First-principles data

Crystal & Case & Functional & Remark & Initial-state Zn 1s binding-energy shift (relative to its element's mean in the defect-free film) [eV] & Initial-state Zn 1s binding-energy shift (relative to the same atom without the defect) [eV] \\
\hline
underdense amorphous InGaZnO4 of density 5.24 g/cm³ & Zn atom (with a share of the trapped electrons; neighbours O at 1.93, 1.97 and 2.09 Å; nearest metal Ga at 2.51 Å; 1.72 Å from the defect) at an O vacancy (charge 0; the missing O was bonded to 1 In, 1 Ga and 1 Zn; nearest metals Ga at 1.5 Å, Zn at 1.7 Å, In at 2.3 Å, Zn at 3.0 Å and Zn at 3.2 Å) & DFT-r2SCAN & not checked against measurements; a learned potential made the glass; the structure isn't a minimum in HSE06; with the core hole its sign may differ & 0.46 & 0.77 \\